Computed values

* Mg6ZnIn2 (P-62m): r²SCAN magnitude of C_Q(In) 237 MHz, highest In NQR frequency 39.4 MHz
* K10Se4S (I4/m): r2SCAN+rVV10 first-neighbor distance r(K–S) 3.22 Å, first-neighbor distance r(K–Se) 3.29 Å
* Na2LiNi3O6 (P-1): r2SCAN+U shifted to the HSE06 gap refractive index at 589 nm for light polarized at 31° to b 2.16, 589 nm refractive index along an indicatrix axis inclined at 44° to a 2.51, refractive index at 589 nm at 51° to the c axis 2.76
* monoclinic BiCuO2 (No. 11): r2SCAN+rVV10 shifted to the HSE06 gap 589 nm refractive index along an indicatrix axis inclined at 17° to a 2.51, refractive index along the b axis at 589 nm 2.80, refractive index at 589 nm at 11° to the c axis 2.92